When the breaking of the In-N bond in a cluster model of InN, InF$_2$(H$_2$O)-NHIn(OH)$_2$(H$_2$O), on reaction with HCl in the aqueous phase (3 further explicit waters, etchant at 1 mol/L, its parts already together, a path on which the metal first binds the new group) is calculated with LC-ωPBE-D3(BJ)/SMD//B3LYP-D4 (remark: this method missed its lab check; includes the metal's uptake of water; the metal may hold too few waters; forms with a further bridge, which can be much lower, were left out), the Gibbs energy of the reactant complex relative to the separated reactants (25 °C) is -90.6 kJ/mol, the Gibbs energy of the first transition state relative to the separated reactants (In-Cl forms, 25 °C) is -64.3 kJ/mol, the Gibbs energy of the intermediate relative to the separated reactants (with the bond whole and a new group other than water on the metal, 25 °C) is -114.1 kJ/mol, the Gibbs energy of the second transition state relative to the separated reactants (In-N breaks and H transfer, 25 °C) is -37.6 kJ/mol and the Gibbs energy of the product complex relative to the separated reactants (25 °C) is -116.5 kJ/mol.
We ran PBE0-D3(BJ)/SMD//B3LYP-D4 on the aqueous cleavage of the Ge-O bond of Ge(OH)F2-OSiH3 (a cluster model of SiGe's oxide) by HF with H3O⁺ (3 further explicit waters, etchant at 1 mol/L, its parts already together, associative path) (remark: this method missed its lab check) and found that its Gibbs energy of the reactant complex relative to the separated reactants (25 °C) is 25.0 kJ/mol, its Gibbs energy of the first intermediate relative to the separated reactants (adduct, 25 °C) is 10.0 kJ/mol, its Gibbs energy of the second transition state relative to the separated reactants (Ge-O forms and H transfer, 25 °C) is 32.5 kJ/mol, its Gibbs energy of the second intermediate relative to the separated reactants (adduct, 25 °C) is -1.0 kJ/mol, its Gibbs energy of the third intermediate relative to the separated reactants (adduct, 25 °C) is 7.6 kJ/mol and its Gibbs energy of the fourth transition state relative to the separated reactants (Ge-O breaks, 25 °C) is 37.7 kJ/mol.
We ran ωB97M-V/C-PCM//B3LYP-D4 on F⁻-induced Si–O bond scission in the SiO$_2$ model cluster Si(OH)$_2$F-OSi(OH)$_3$ in water (6 further explicit waters, etchant at 1 mol/L, associative path) (remark: this method missed its lab check) and found that its Gibbs energy of the reactant complex relative to the separated reactants (25 °C) is -17.6 kJ/mol, its Gibbs energy of the first transition state relative to the separated reactants (Si-F forms, 25 °C) is 5.9 kJ/mol, its Gibbs energy of the intermediate relative to the separated reactants (adduct, 25 °C) is -23.1 kJ/mol, its Gibbs energy of the second transition state relative to the separated reactants (Si-O breaks, 25 °C) is 36.2 kJ/mol and its Gibbs energy of the product complex relative to the separated reactants (25 °C) is -4.0 kJ/mol.
We ran r2SCAN-D4/SMD//B3LYP-D4 on the aqueous cleavage of the Si-O bond of SiF-O at a corner of the prism Si6O9, on the edge between its two triangles, whose other corners bear H (a cluster model of SiO2) by HF2⁻ (3 further explicit waters, etchant at 1 mol/L, associative path) (remark: this method missed its lab check) and found that its Gibbs energy of the reactant complex relative to the separated reactants (25 °C) is 28.1 kJ/mol, its Gibbs energy of the first transition state relative to the separated reactants (Si-F forms, 25 °C) is 35.7 kJ/mol, its Gibbs energy of the first intermediate relative to the separated reactants (adduct, 25 °C) is 5.0 kJ/mol, its Gibbs energy of the second transition state relative to the separated reactants (Si-F forms and H transfer, 25 °C) is 14.2 kJ/mol, its Gibbs energy of the second intermediate relative to the separated reactants (adduct, 25 °C) is 5.7 kJ/mol and its Gibbs energy of the third intermediate relative to the separated reactants (adduct, 25 °C) is -4.0 kJ/mol.
When the aqueous cleavage of the Si-N bond of SiF3-NHSiF3 (a cluster model of silicon nitride) by HF with H3O⁺ (3 further explicit waters, etchant at 1 mol/L, its parts already together, associative path) is calculated with LC-ωPBE-D3(BJ)/SMD//B3LYP-D4 (remark: this method missed its lab check), the Gibbs energy of the reactant complex relative to the separated reactants (25 °C) is 33.3 kJ/mol, the Gibbs energy of the first intermediate relative to the separated reactants (adduct, 25 °C) is 13.2 kJ/mol, the Gibbs energy of the second transition state relative to the separated reactants (H transfer, 25 °C) is 25.4 kJ/mol, the Gibbs energy of the second intermediate relative to the separated reactants (adduct, 25 °C) is 0.4 kJ/mol and the Gibbs energy of the third transition state relative to the separated reactants (Si-N breaks, 25 °C) is 14.1 kJ/mol.
We ran r2SCAN-D4/SMD//B3LYP-D4 on acid hydrolysis of the B-O bond in B(OH)$_2$-OSi(OH)$_3$ (a borosilicate glass cluster model) with H$_3$O⁺ in aqueous solution (4 further explicit waters, etchant at 1 mol/L, associative path) (remark: this method missed its lab check; probably too high, as the hydronium must stay beside the bond) and found that its Gibbs energy of the reactant complex relative to the separated reactants (25 °C) is 19.6 kJ/mol, its Gibbs energy of the first transition state relative to the separated reactants (B-O forms, 25 °C) is 51.9 kJ/mol, its Gibbs energy of the first intermediate relative to the separated reactants (adduct, 25 °C) is 39.0 kJ/mol, its Gibbs energy of the second intermediate relative to the separated reactants (adduct, 25 °C) is 54.8 kJ/mol, its Gibbs energy of the third transition state relative to the separated reactants (B-O breaks and H transfer, 25 °C) is 56.6 kJ/mol and its Gibbs energy of the product complex relative to the separated reactants (25 °C) is 22.1 kJ/mol.
When the aqueous cleavage of the Si-Si bond of SiH(OSiH3)(SiH3)-SiH3 (a cluster model of silicon's native oxide) by HF2⁻ with NH4⁺ (3 further explicit waters, etchant at 1 mol/L, its parts already together, associative path) is calculated with PBE0-D3(BJ)/SMD//B3LYP-D4 (remark: this method missed its lab check), the Gibbs energy of the reactant complex relative to the separated reactants (25 °C) is 34.1 kJ/mol, the Gibbs energy of the first transition state relative to the separated reactants (Si-F forms and 2 H transfers, 25 °C) is 48.5 kJ/mol, the Gibbs energy of the first intermediate relative to the separated reactants (adduct, 25 °C) is 43.6 kJ/mol, the Gibbs energy of the second transition state relative to the separated reactants (Si-Si breaks, 25 °C) is 86.5 kJ/mol, the Gibbs energy of the second intermediate relative to the separated reactants (with the bond broken and a new group on the center, 25 °C) is 79.4 kJ/mol and the Gibbs energy of the third transition state relative to the separated reactants (Si-F forms and 3 H transfers, 25 °C) is 84.2 kJ/mol.
We ran ωB97M-V/SMD//B3LYP-D4 on the aqueous cleavage of the Ge-O bond of GeH(SiH3)2-OH (a cluster model of SiGe) by HF with H3O⁺ (3 further explicit waters, etchant at 1 mol/L, its parts already together, associative path) (remark: this method missed its lab check; a structure keeps a stray imaginary mode) and found that its Gibbs energy of the reactant complex relative to the separated reactants (25 °C) is 2.4 kJ/mol.
We ran PBE0-D3(BJ)/SMD//B3LYP-D4 on Ga–N bond breaking in Ga(OH)$_2$(H$_2$O)-NHGa(OH)$_2$(H$_2$O) (GaN model cluster) by H$_2$O$_2$(aq) with its O–O bond retained (3 further explicit waters, etchant at 1 mol/L, a path on which the metal first binds the new group) (remark: this method missed its lab check; includes the metal's uptake of water; the metal may hold too few waters; forms with a further bridge, which can be much lower, were left out) and found that its Gibbs energy of the reactant complex relative to the separated reactants (25 °C) is -13.2 kJ/mol, its Gibbs energy of the intermediate relative to the separated reactants (with the bond whole and a new group other than water on the metal, 25 °C) is -4.8 kJ/mol and its Gibbs energy of the product complex relative to the separated reactants (25 °C) is -11.0 kJ/mol.
We ran PBE0-D3(BJ)/SMD//B3LYP-D4 on the aqueous cleavage of the Si-Ge bond of Si(OH)3-GeH3 (a cluster model of SiGe) by water (helped by H3PO4) (3 further explicit waters, etchant at 1 mol/L, associative path) (remark: this method missed its lab check) and found that its Gibbs energy of the reactant complex relative to the separated reactants (25 °C) is 8.7 kJ/mol, its Gibbs energy of the first transition state relative to the separated reactants (Si-O forms, 25 °C) is 67.7 kJ/mol, its Gibbs energy of the first intermediate relative to the separated reactants (adduct, 25 °C) is 65.5 kJ/mol, its Gibbs energy of the second transition state relative to the separated reactants (Si-Ge breaks and H transfer, 25 °C) is 84.9 kJ/mol, its Gibbs energy of the second intermediate relative to the separated reactants (with the bond broken and a new group on the center, 25 °C) is 61.8 kJ/mol and its Gibbs energy of the third transition state relative to the separated reactants (2 H transfers, 25 °C) is 57.7 kJ/mol.
We ran r2SCAN-D4/SMD//B3LYP-D4 on the SiH$_2$(GeH$_3$)-GeH$_3$ + Br$_2$ reaction in water (Si–Ge bond oxidation, cluster model of SiGe) (3 further explicit waters, etchant at 1 mol/L, one-step oxidation) (remark: this method missed its lab check) and found that its Gibbs energy of the reactant complex relative to the separated reactants (25 °C) is 28.0 kJ/mol, its Gibbs energy of the transition state relative to the separated reactants (Si-O forms, Ge-Br forms, Si-Ge breaks, Br-Br breaks and H transfer, 25 °C) is 65.2 kJ/mol and its Gibbs energy of the product complex relative to the separated reactants (25 °C) is -235.8 kJ/mol.
When aqueous H$_2$O$_2$/F⁻ oxidation of the Ge-Si bond in a GeH(SiH$_3$)(OH)-SiH$_3$ cluster representing SiGe (3 further explicit waters, etchant at 1 mol/L, its parts already together, multistep oxidation) is calculated with LC-ωPBE-D3(BJ)/SMD//B3LYP-D4 (remark: this method missed its lab check), the Gibbs energy of the reactant complex relative to the separated reactants (25 °C) is 9.3 kJ/mol, the Gibbs energy of the first transition state relative to the separated reactants (Si-O forms and H transfer, 25 °C) is 77.1 kJ/mol, the Gibbs energy of the first intermediate relative to the separated reactants (with the bond whole, 25 °C) is 70.3 kJ/mol, the Gibbs energy of the second transition state relative to the separated reactants (2 H transfers, 25 °C) is 83.2 kJ/mol, the Gibbs energy of the second intermediate relative to the separated reactants (with the bond whole, 25 °C) is 67.3 kJ/mol and the Gibbs energy of the third transition state relative to the separated reactants (Ge-O forms, Ge-Si breaks, O-O breaks and 2 H transfers, 25 °C) is 122.1 kJ/mol.
When the breaking of the Ti-O bond in a cluster model of TiO$_2$, Ti(OH)$_2$F-OTi(OH)$_3$, on reaction with HCl in the aqueous phase (3 further explicit waters, etchant at 1 mol/L, its parts already together, a path on which the metal first binds the new group) is calculated with r2SCAN-D4/SMD//B3LYP-D4 (remark: this method missed its lab check; includes the metal's uptake of water; the metal may hold too few waters; forms with a further bridge, which can be much lower, were left out), the Gibbs energy of the reactant complex relative to the separated reactants (25 °C) is -37.7 kJ/mol, the Gibbs energy of the first transition state relative to the separated reactants (Ti-Cl forms, 25 °C) is 7.7 kJ/mol, the Gibbs energy of the intermediate relative to the separated reactants (with the bond whole and a new group other than water on the metal, 25 °C) is -19.9 kJ/mol, the Gibbs energy of the second transition state relative to the separated reactants (Ti-O breaks, 25 °C) is 8.2 kJ/mol and the Gibbs energy of the product complex relative to the separated reactants (25 °C) is -6.2 kJ/mol.
We ran LC-ωPBE-D3(BJ)/SMD//B3LYP-D4 on the Si(NH$_2$)$_2$-NH Si-N bond of the silicon nitride model ring Si(NH$_2$)$_2$NH(SiH$_2$NH)$_3$ broken by HF with H$_3$O⁺ in water (3 further explicit waters, etchant at 1 mol/L, its parts already together, associative path) (remark: this method missed its lab check) and found that its Gibbs energy of the reactant complex relative to the separated reactants (25 °C) is -38.9 kJ/mol, its Gibbs energy of the first transition state relative to the separated reactants (Si-O forms, 25 °C) is -20.3 kJ/mol, its Gibbs energy of the first intermediate relative to the separated reactants (adduct, 25 °C) is -49.5 kJ/mol, its Gibbs energy of the second transition state relative to the separated reactants (2 H transfers, 25 °C) is -44.0 kJ/mol, its Gibbs energy of the second intermediate relative to the separated reactants (adduct, 25 °C) is -81.1 kJ/mol and its Gibbs energy of the third transition state relative to the separated reactants (3 H transfers, 25 °C) is -56.2 kJ/mol.
We ran LC-ωPBE-D3(BJ)/SMD//B3LYP-D4 on acid hydrolysis of the Ti–O bond in the TiO$_2$ cluster model Ti(OH)$_3$-OTi(OH)$_3$ by aqueous H$_3$O⁺ (2 further explicit waters, etchant at 1 mol/L, hydrolysis) (remark: this method missed its lab check; includes the metal's uptake of water; the metal may hold too few waters; forms with a further bridge, which can be much lower, were left out) and found that its Gibbs energy of the reactant complex relative to the separated reactants (25 °C) is -21.3 kJ/mol, its Gibbs energy of the transition state relative to the separated reactants (Ti-O breaks, 25 °C) is 12.9 kJ/mol and its Gibbs energy of the product complex relative to the separated reactants (25 °C) is 8.5 kJ/mol.
When the aqueous cleavage of the Si-O bond of Si(OH)3-OSiH3 (a cluster model of SiO2) by H3PO4 (1 further explicit water, etchant at 1 mol/L, associative path) is calculated with ωB97M-V/SMD//B3LYP-D4 (remark: this method missed its lab check), the Gibbs energy of the reactant complex relative to the separated reactants (25 °C) is 14.6 kJ/mol, the Gibbs energy of the first transition state relative to the separated reactants (Si-O forms, 25 °C) is 44.7 kJ/mol, the Gibbs energy of the first intermediate relative to the separated reactants (adduct, 25 °C) is 42.4 kJ/mol, the Gibbs energy of the second transition state relative to the separated reactants (H transfer, 25 °C) is 76.8 kJ/mol, the Gibbs energy of the second intermediate relative to the separated reactants (adduct, 25 °C) is 56.6 kJ/mol and the Gibbs energy of the third transition state relative to the separated reactants (Si-O breaks, 25 °C) is 60.4 kJ/mol.
When the breaking of the Si-O bond in a cluster model of SiO$_2$, Si(OSiH$_3$)F$_2$-OSiH$_3$, on reaction with H$_3$PO$_4$ in the aqueous phase (6 further explicit waters, etchant at 1 mol/L, associative path) is calculated with ωB97M-V/C-PCM//B3LYP-D4 (remark: this method missed its lab check), the Gibbs energy of the reactant complex relative to the separated reactants (25 °C) is 38.3 kJ/mol, the Gibbs energy of the first transition state relative to the separated reactants (Si-O forms and 2 H transfers, 25 °C) is 64.4 kJ/mol, the Gibbs energy of the first intermediate relative to the separated reactants (adduct, 25 °C) is 56.6 kJ/mol, the Gibbs energy of the second transition state relative to the separated reactants (3 H transfers, 25 °C) is 95.6 kJ/mol, the Gibbs energy of the second intermediate relative to the separated reactants (adduct, 25 °C) is 73.6 kJ/mol and the Gibbs energy of the third transition state relative to the separated reactants (Si-O breaks, 25 °C) is 86.0 kJ/mol.
We ran ωB97M-V/SMD//B3LYP-D4 on the aqueous cleavage of the Si-O bond of Si(OH)3-OPO(OH)2 (a cluster model of phosphosilicate glass) by HF with HCl (3 further explicit waters, etchant at 1 mol/L, its parts already together, associative path) (remark: this method missed its lab check) and found that its Gibbs energy of the reactant complex relative to the separated reactants (25 °C) is -11.6 kJ/mol, its Gibbs energy of the first transition state relative to the separated reactants (Si-F forms and H transfer, 25 °C) is 28.2 kJ/mol, its Gibbs energy of the intermediate relative to the separated reactants (adduct, 25 °C) is -23.7 kJ/mol, its Gibbs energy of the second transition state relative to the separated reactants (Si-O breaks, 25 °C) is -8.7 kJ/mol and its Gibbs energy of the product complex relative to the separated reactants (25 °C) is -30.6 kJ/mol.
When HF$_2$⁻-induced cleavage of the Si-C bond of SiF$_3$-C$_2$H$_5$ in water (cluster model of an as-deposited or plasma-treated low-k film) (3 further explicit waters, etchant at 1 mol/L, associative path) is calculated with LC-ωPBE-D3(BJ)/SMD//B3LYP-D4 (remark: this method missed its lab check), the Gibbs energy of the reactant complex relative to the separated reactants (25 °C) is 29.3 kJ/mol, the Gibbs energy of the first transition state relative to the separated reactants (Si-F forms, 25 °C) is 39.3 kJ/mol, the Gibbs energy of the first intermediate relative to the separated reactants (adduct, 25 °C) is 12.5 kJ/mol, the Gibbs energy of the second transition state relative to the separated reactants (Si-F forms and H transfer, 25 °C) is 47.4 kJ/mol, the Gibbs energy of the second intermediate relative to the separated reactants (adduct, 25 °C) is 46.3 kJ/mol and the Gibbs energy of the third transition state relative to the separated reactants (Si-C breaks and H transfer, 25 °C) is 121.0 kJ/mol.
When the reaction in water in which H$_2$O$_2$, acting with NH$_3$, oxidizes the Si–Ge bond of Si(OH)$_3$-GeH$_3$ (a molecular model of SiGe) (3 further explicit waters, etchant at 1 mol/L, its parts already together, multistep oxidation) is calculated with LC-ωPBE-D3(BJ)/SMD//B3LYP-D4 (remark: this method missed its lab check), the Gibbs energy of the reactant complex relative to the separated reactants (25 °C) is 17.9 kJ/mol, the Gibbs energy of the first transition state relative to the separated reactants (Si-O forms, 25 °C) is 55.1 kJ/mol, the Gibbs energy of the intermediate relative to the separated reactants (adduct, 25 °C) is 42.9 kJ/mol, the Gibbs energy of the second transition state relative to the separated reactants (Ge-O forms, Si-Ge breaks, O-O breaks and H transfer, 25 °C) is 81.0 kJ/mol and the Gibbs energy of the product complex relative to the separated reactants (25 °C) is -440.5 kJ/mol.
We ran r2SCAN-D4/SMD//B3LYP-D4 on HF etching of the B–N bond of B(NH$_2$)$_2$–NHB(NH$_2$)$_2$ in water, a cluster representation of boron nitride (3 further explicit waters, etchant at 1 mol/L, associative path) (remark: this method missed its lab check) and found that its Gibbs energy of the reactant complex relative to the separated reactants (25 °C) is 0.0 kJ/mol, its Gibbs energy of the first transition state relative to the separated reactants (B-F forms, 25 °C) is 31.3 kJ/mol, its Gibbs energy of the first intermediate relative to the separated reactants (adduct, 25 °C) is -16.3 kJ/mol, its Gibbs energy of the second intermediate relative to the separated reactants (adduct, 25 °C) is 19.2 kJ/mol, its Gibbs energy of the third intermediate relative to the separated reactants (adduct, 25 °C) is 4.4 kJ/mol and its Gibbs energy of the fourth transition state relative to the separated reactants (B-N breaks, 25 °C) is 23.5 kJ/mol.
We ran LC-ωPBE-D3(BJ)/SMD//B3LYP-D4 on the aqueous cleavage of the Si-N bond of SiCl(OH)2-NHSiH3 (a cluster model of nitride with leftover Cl) by HF with HCl (3 further explicit waters, etchant at 1 mol/L, its parts already together, associative path) (remark: this method missed its lab check) and found that its Gibbs energy of the reactant complex relative to the separated reactants (25 °C) is 16.4 kJ/mol, its Gibbs energy of the first transition state relative to the separated reactants (Si-F forms, 25 °C) is 43.7 kJ/mol, its Gibbs energy of the intermediate relative to the separated reactants (adduct, 25 °C) is -20.1 kJ/mol, its Gibbs energy of the second transition state relative to the separated reactants (Si-N breaks, 25 °C) is 5.1 kJ/mol and its Gibbs energy of the product complex relative to the separated reactants (25 °C) is -60.9 kJ/mol.
We ran ωB97M-V/SMD//B3LYP-D4 on the H$_3$PO$_4$-promoted hydrolytic scission of the Si-O bond in SiF$_3$-OGe(OH)$_3$, modelling oxidized SiGe, in aqueous solution (3 further explicit waters, etchant at 1 mol/L, associative path) (remark: this method missed its lab check) and found that its Gibbs energy of the reactant complex relative to the separated reactants (25 °C) is 20.4 kJ/mol.
When the aqueous oxidation of the Si-Si bond of SiF2-Si on an edge of a ten-atom cage cut from silicon and capped with H, as on a (100) face (a cluster model of silicon) by ClO⁻ (3 further explicit waters, etchant at 1 mol/L, one-step oxidation) is calculated with LC-ωPBE-D3(BJ)/SMD//B3LYP-D4 (remark: this method missed its lab check), the Gibbs energy of the reactant complex relative to the separated reactants (25 °C) is 39.3 kJ/mol and the Gibbs energy of the product complex relative to the separated reactants (25 °C) is -455.5 kJ/mol.